Calculated properties

| Formula | Case | Theory | Remark | Theoretical band gap of the undoped host [eV] |
|---|---|---|---|---|
| C-doped AlN (P63mc, 6.25% of Al sites substituted, 3.0×10²¹ cm⁻³) | periodic neutral dopants, r2SCAN lattice of the undoped material, dopant site symmetry m, SOC not included | HSE06 on r²SCAN geometries | not checked against measurements | 5.584 |
| Si (Fd-3m) doped with 0.781 at.% substitutional In (3.9×10²⁰ cm⁻³) | periodic charge-neutral doping, pristine r2SCAN lattice constants, SOC not included | LAK on r²SCAN geometries | not checked against measurements | 1.136 |
| AlSb (F-43m) with C on 1.56% of the Sb sites (2.7×10²⁰ cm⁻³) | periodic array of neutral dopants, at the undoped r2SCAN+rVV10 lattice, no spin-orbit coupling | LAK on r²SCAN geometries | not checked against measurements | 1.644 |